{"formula": "bare, unpassivated (110) NiAl", "case": "surface Ni atom (bonded to 6 Al and 4 Ni, and to Cl of the adsorbate; 0.2 Å below the adsorbate-free surface's top heavy atom; one of 2 alike) beside reacted SiCl4 (split into Cl3Si (on Al and Ni) and Cl (on Al and Ni)), coverage 1.08 per nm²", "xc": "RPBE ΔSCF on r2SCAN+rVV10 geometries", "remark": "its lab check passed, but had no case like this; other products may be lower", "EB(Ni 2p3/2) (EF = 0, calibrated to one experimental line) [eV]": 852.45, "ΔEB(Ni 2p3/2) relative to the substrate line [eV]": -0.42}
{"formula": "bare Pnma-NiSi(010) (shortest cell edge along b)", "case": "surface Ni atom (bonded to 5 Si, and to Mo of the adsorbate; level with the adsorbate-free surface's top heavy atom) beside reacted Mo(CO)6 (split into C5MoO5 (on Ni and Si) and CO (on Ni)), coverage 0.89 per nm²", "xc": "PBEsol ΔSCF on r2SCAN+rVV10 geometries", "remark": "its lab check passed, but had no case like this; the thin slab distorts; the surface is metastable, as it has a lower form; its calibration, in a metal, may not carry over; other products may be lower", "EB(Ni 2p3/2) (EF = 0, calibrated to one experimental line) [eV]": 852.77}